formula	symmetry	case	method	remark	result
TiNb3C3	R3m, no. 160	-	MACE-MPA-0 (machine-learned potential)	doubtful: the cell is unstable against strain in DFT	Voigt–Reuss–Hill shear modulus 48.87 GPa; Hill Young's modulus EH 135.8 GPa; elastic tensor component C11 432.2 GPa; elastic tensor component C12 159.3 GPa; elastic tensor component C13 109.5 GPa; elastic tensor component C33 276.0 GPa
CoAl2Cu	P4/mmm, no. 123	-	DFT-LDA	-	total magnetic moment per atom 0.06 μB per atom
Al2B3N5	I-4m2, no. 119	at 5 GPa	GGA-PBEsol	without LO-TO splitting	ω_max(Γ) 1136 cm-1
Au3SbSeTe3	R3m	-	optB88-vdW	-	DOS within ~0.2 eV of EF 0.683 states/eV per atom
Hf2N2S	P-3m1, no. 164	at 4 GPa	HSE06 hybrid DFT	-	computed lowest direct bandgap 3.050 eV
SnHfO3	P21/m, no. 11	-	PET-OMAD-S (machine-learned potential)	without LO-TO splitting	ω_max(Γ) 657 cm-1
SrRhSn	P4/nmm	+1% uniaxial strain along [110]	MACE-MPA-0 (machine-learned potential)	-	lowest optical phonon frequency at Γ (imaginary shown as negative) 67.45 cm-1
Zn5Se3STe	Cm, no. 8	-1% biaxial strain in the (001) plane	Stillinger-Weber (force field)	-	V/N 23.2 Å^3/atom
YAg3P	P4mm, no. 99	on the lattice of YPt3P	PBEsol+SOC	-	DOS within ~0.2 eV of EF 0.376 states/eV per atom
GeInSbSe	P3m1	on the lattice of GeGaSbSe	HSE06+D3(BJ)	-	computed band gap Eg 0.23 eV
Hf6NiGe2	P-62m, no. 189	-	DFT-LDA	-	DOS within ~0.2 eV of EF 0.909 states/eV per atom
Al4PAs3	P-4m2, no. 115	-	r2SCAN+D3(BJ)	-	electron band mass 0.31 mₑ